Calculated properties

Crystal, Space group, Theory, Result
CaPb(CO3)2, R-3, DFT-r2SCAN, occupation n_2p per O atom 4.8; occupied O 2p band center relative to the valence band maximum -3.32 eV
B2 PdAl, -, DFT-r2SCAN, interband ε_2 at 0.5 eV 1.9; interband ε_2 at 0.75 eV 0.57; interband ε_2 at 1 eV 0.32; interband ε_2 at 1.25 eV 0.22; interband ε_2 at 1.5 eV 0.18; interband ε_2 at 2 eV 0.43
K4PtP2S8, "P-1, #2", r2SCAN+rVV10, volume 25.4 Å³/atom
ordered Rb0.5K0.5VCl4, "R-3, #148", r2SCAN+U+rVV10, net spin moment 0.33 μB/atom
ZnGa4Al, "C2/c, #15", DFT-r2SCAN, Al quadrupolar coupling constant C_Q (absolute value) 3.05 MHz; highest nuclear quadrupole resonance frequency of aluminum 0.876 MHz
YMg2AgAu4, "R-3m, #166", DFT-r2SCAN, bare Drude plasma energy 5.48 eV; lowest of the three principal unscreened plasma energies 4.59 eV; negative of the ratio of the real to the imaginary part of the permittivity at 633 nm 1.1; opaque-surface solar absorptance α_sol 29 %; T_lum (film thickness 10 nm) 33 %; bandwidth of hyperbolic dispersion 0.00 eV
orthorhombic PbHfO3, "Pbam, #55", DFT-r2SCAN, B/G ratio 1.71; longitudinal elastic wave velocity (v_l) 4.85 km s⁻¹; transverse sound velocity 2.78 km s⁻¹; average sound velocity 3.09 km s⁻¹; T_D 380 K; minimum lattice thermal conductivity κ_min 0.99 W m⁻¹ K⁻¹
Cs3SnPSe7, P-1, r2SCAN+rVV10, occupation n_5p per Cs atom 6.0; occupied Cs 5p band center relative to the valence band maximum -7.71 eV; occupation n_5s per Sn atom 1.3; occupied Sn 5s band center relative to the valence band maximum -7.72 eV; occupation n_5p per Sn atom 2.1; occupation n_3p per P atom 3.0
Hf2Zr13, P-1, DFT-r2SCAN, N(E_F) 0.83 per eV per atom
La2PtZn3Ga4, "P-4m2, #115", DFT-r2SCAN, ΔE_f -0.68 eV atom⁻¹
LaSc2Ag2, "P4/mbm, #127", DFT-r2SCAN, ω_p 2.17 eV; root-mean-square Fermi velocity 2.24 ×10⁵ m/s; ρλ 26.1 ×10⁻¹⁶ Ω m²; min. plasma freq. 2.09 eV; largest principal plasma frequency 2.31 eV; electrical resistivity times electron mean free path (ρ·λ) for transport along the best axis 24.1 ×10⁻¹⁶ Ω m²
MnGaSe3, "C2/m, #12", r2SCAN+rVV10, density of states effective mass of holes 1.2 m0; 300 K effective density of valence-band states N_V 3.5e+19 cm⁻³; energy separation to the next valence band of the same spin 0.22 eV
C5H5CuIN3O2, "P21/c, #14", r2SCAN+rVV10 shifted to the HSE06 gap, refractive index n (λ → ∞) 2.04; high-frequency dielectric constant 4.17; refractive index at 589 nm 2.18; long-wavelength Δn 0.401; Δn(589 nm) 0.608; direct absorption onset at α = 1 μm⁻¹ 1.63 eV
YAl2CmO6, "Imm2, #44", DFT-r2SCAN, magnetic moment per Cm site 6.37 μ_B
Ba2PdPaS5, "Cmc21, #36", r2SCAN+rVV10, ΔE_f -1.85 eV atom⁻¹
Pm3FeO6, "Cmc21, #36", r2SCAN+U, volume 14.7 Å³/atom